Computed values

Within r2SCAN ΔSCF on r2SCAN+rVV10 geometries, a surface N atom (bonded to 2 H and Si, and to Hf of the adsorbate; donating 2 H bonds to N; level with the adsorbate-free surface's top heavy atom; one of 2 alike) beside the adsorbed product of the step Hf-N-H* + AlMe3 → Hf-N-AlMe2* + CH4 (earlier: HfCl4 binds at N-H and loses Cl as HCl, then NH3 replaces the grafted group's Cl with NH2, releasing HCl (three times)) on β-Si$_{3}$N$_{4}$(0001) slab terminated by 6.0 NH$_{2}$ and 6.0 NH per square nanometer of surface (0.67 nm⁻² coverage) (remark: its lab check passed, but had no case like this; the product may have lower forms) is found to have a N 1s core ionization energy (relative to the vacuum level of the surface with no adsorbate, calibrated using one experimental peak) of 401.90 eV, a N 1s binding energy shift relative to the substrate peak of 1.48 eV, a N 1s XPS shift due to initial-state effects, measured from the substrate's own peak of 0.82 eV and a relaxation contribution to the N 1s chemical shift with respect to the substrate peak of 0.66 eV. Within PBEsol ΔSCF on r2SCAN+rVV10 geometries, an N atom (bonded to 2 C and Hf; one of 2 alike) of intact adsorbed Hf(NEtMe)4 on dried amorphous SiO2, with strained, exposed Si and 1.4 free OH per nm² (coverage 0.69 per nm²) (remark: its lab check passed, but had no case like this; one small patch, and a learned potential made the glass; the surface is metastable, as it has a lower form; at best metastable, as a reacted form is lower) is found to have a N 1s core ionization energy (relative to the vacuum level of the surface with no adsorbate, calibrated using one experimental peak) of 403.20 eV.